First-principles data

Q: What does r²SCAN+rVV10 give for AuNpRbTe3 [Cmcm, #63]?
A: The mean atoms-in-molecules (AIM) charge on Rb is 0.79 e, the mean atoms-in-molecules (AIM) charge on Au is -0.40 e, the mean atoms-in-molecules (AIM) charge on Np is 1.70 e and the mean atoms-in-molecules (AIM) charge on Te is -0.70 e.

Q: What does r2SCAN give for GaLaNiPd [P-3m1, #164]?
A: The mean atoms-in-molecules (AIM) charge on La is 1.47 e, the mean atoms-in-molecules (AIM) charge on Ni is -0.61 e, the mean atoms-in-molecules (AIM) charge on Pd is -0.89 e and the mean atoms-in-molecules (AIM) charge on Ga is 0.03 e.

Q: What does r2SCAN give for K3Er(SO4)3 [Pc]?
A: The mean atoms-in-molecules (AIM) charge on K is 0.90 e, the mean atoms-in-molecules (AIM) charge on Er is 2.33 e, the mean atoms-in-molecules (AIM) charge on S is 4.08 e and the mean atoms-in-molecules (AIM) charge on O is -1.44 e.

Task: estimate the r²SCAN+rVV10 result for LiBa4Pa3S12 [Im-3m].
Answer: mean atoms-in-molecules (AIM) charge on Li 0.90 e, mean atoms-in-molecules (AIM) charge on Ba 1.60 e, mean atoms-in-molecules (AIM) charge on Pa 2.30 e and mean atoms-in-molecules (AIM) charge on S -1.18 e

Q: What does r²SCAN+rVV10 give for BaMg2Sb2 [P-3m1, #164]?
A: The mean atoms-in-molecules (AIM) charge on Ba is 1.33 e, the mean atoms-in-molecules (AIM) charge on Mg is 1.55 e and the mean atoms-in-molecules (AIM) charge on Sb is -2.21 e.

Q: What does r2SCAN give for Rh4Y3Zn [P4/mmm, #123]?
A: The mean atoms-in-molecules (AIM) charge on Y is 1.60 e, the mean atoms-in-molecules (AIM) charge on Rh is -1.27 e and the mean atoms-in-molecules (AIM) charge on Zn is 0.30 e.

Task: estimate the r²SCAN+rVV10 result for C18H18Bi2Br6S4 [P-1, #2].
Answer: mean atoms-in-molecules (AIM) charge on Bi 1.50 e, mean atoms-in-molecules (AIM) charge on C -0.08 e, mean atoms-in-molecules (AIM) charge on H 0.08 e, mean atoms-in-molecules (AIM) charge on S 0.07 e and mean atoms-in-molecules (AIM) charge on Br -0.55 e

Task: estimate the r²SCAN+rVV10 result for aluminum oxychloride (AlOCl) [Pmmn, #59].
Answer: mean atoms-in-molecules (AIM) charge on Al 2.56 e, mean atoms-in-molecules (AIM) charge on O -1.73 e and mean atoms-in-molecules (AIM) charge on Cl -0.83 e

Q: What does r2SCAN give for La3Mg4Pt4 [Immm, #71]?
A: The mean atoms-in-molecules (AIM) charge on La is 1.48 e, the mean atoms-in-molecules (AIM) charge on Mg is 1.47 e and the mean atoms-in-molecules (AIM) charge on Pt is -2.58 e.

Task: estimate the r2SCAN result for Ga5InZn [P4/mmm, #123].
Answer: mean atoms-in-molecules (AIM) charge on Zn -0.04 e, mean atoms-in-molecules (AIM) charge on In 0.19 e and mean atoms-in-molecules (AIM) charge on Ga -0.03 e

Task: estimate the r2SCAN result for AgCa2Si [Fm-3m, #225].
Answer: mean atoms-in-molecules (AIM) charge on Ca 1.35 e, mean atoms-in-molecules (AIM) charge on Ag -0.92 e and mean atoms-in-molecules (AIM) charge on Si -1.77 e

Q: What does r2SCAN give for Ba2AgZn4In3 [P-4m2]?
A: The mean atoms-in-molecules (AIM) charge on Ba is 1.24 e, the mean atoms-in-molecules (AIM) charge on Ag is -0.44 e, the mean atoms-in-molecules (AIM) charge on Zn is -0.25 e and the mean atoms-in-molecules (AIM) charge on In is -0.35 e.

Task: estimate the r2SCAN result for MgZrIrCu [F-43m].
Answer: mean atoms-in-molecules (AIM) charge on Mg 1.59 e, mean atoms-in-molecules (AIM) charge on Zr 1.63 e, mean atoms-in-molecules (AIM) charge on Ir -2.44 e and mean atoms-in-molecules (AIM) charge on Cu -0.78 e

Task: estimate the r2SCAN result for B6Ni21V2 [Fm-3m, #225].
Answer: mean atoms-in-molecules (AIM) charge on V 1.23 e, mean atoms-in-molecules (AIM) charge on Ni -0.04 e and mean atoms-in-molecules (AIM) charge on B -0.27 e

Q: What does r2SCAN give for Au2BiZn [P21/m, #11]?
A: The mean atoms-in-molecules (AIM) charge on Au is -0.58 e, the mean atoms-in-molecules (AIM) charge on Zn is 0.59 e and the mean atoms-in-molecules (AIM) charge on Bi is 0.57 e.

Q: What does r2SCAN give for Ge2InSr2 [P4/mbm, #127]?
A: The mean atoms-in-molecules (AIM) charge on Sr is 1.32 e, the mean atoms-in-molecules (AIM) charge on In is -0.38 e and the mean atoms-in-molecules (AIM) charge on Ge is -1.13 e.

Q: What does r²SCAN+rVV10 give for Li2AgAuI4 [I-42m]?
A: The mean atoms-in-molecules (AIM) charge on Li is 0.89 e, the mean atoms-in-molecules (AIM) charge on Ag is 0.33 e, the mean atoms-in-molecules (AIM) charge on Au is 0.03 e and the mean atoms-in-molecules (AIM) charge on I is -0.54 e.

Q: What does r2SCAN give for A15 trimolybdenum silicide [Pm-3n, #223]?
A: The mean atoms-in-molecules (AIM) charge on Mo is 0.21 e and the mean atoms-in-molecules (AIM) charge on Si is -0.62 e.

Q: What does r2SCAN give for Ca2YHfP4 [P2/m]?
A: The mean atoms-in-molecules (AIM) charge on Ca is 1.43 e, the mean atoms-in-molecules (AIM) charge on Y is 1.83 e, the mean atoms-in-molecules (AIM) charge on Hf is 1.98 e and the mean atoms-in-molecules (AIM) charge on P is -1.67 e.

Task: estimate the r2SCAN result for BaNaO4P [P3m1, #156].
Answer: mean atoms-in-molecules (AIM) charge on Na 0.90 e, mean atoms-in-molecules (AIM) charge on Ba 1.65 e, mean atoms-in-molecules (AIM) charge on P 3.85 e and mean atoms-in-molecules (AIM) charge on O -1.60 e

Q: What does r2SCAN give for CoGeNb4 [P4/mcc, #124]?
A: The mean atoms-in-molecules (AIM) charge on Nb is 0.63 e, the mean atoms-in-molecules (AIM) charge on Co is -1.33 e and the mean atoms-in-molecules (AIM) charge on Ge is -1.17 e.

Q: What does r²SCAN+rVV10 give for CsLuPo2 [R-3m, #166]?
A: The mean atoms-in-molecules (AIM) charge on Cs is 0.73 e, the mean atoms-in-molecules (AIM) charge on Lu is 1.76 e and the mean atoms-in-molecules (AIM) charge on Po is -1.25 e.

Task: estimate the r2SCAN result for AlCo2Y2 [C2/c, #15].
Answer: mean atoms-in-molecules (AIM) charge on Y 1.50 e, mean atoms-in-molecules (AIM) charge on Co -1.65 e and mean atoms-in-molecules (AIM) charge on Al 0.30 e

Q: What does r2SCAN give for tungsten diboride (WB2) [R-3m, #166]?
A: The mean atoms-in-molecules (AIM) charge on W is 1.07 e and the mean atoms-in-molecules (AIM) charge on B is -0.53 e.